Calculated properties

According to r²SCAN, neutral V<sub>Co</sub> in Mn<sub>2</sub>Co<sub>3</sub>Si (space group P-3m1) (Co-rich) has a formation energy E<sub>f</sub> of 2.04 eV.